With BLYP, we obtain for Zr2NiCu (space group P21/m) (remark: doubtful: it includes the strain energy of another functional's geometry) a formation energy of -0.33 eV per atom.
Calculations on ordered Ta0.5Nb0.5 (space group R-3m) with optB88-vdW yield a formation energy of 0.15 eV per atom.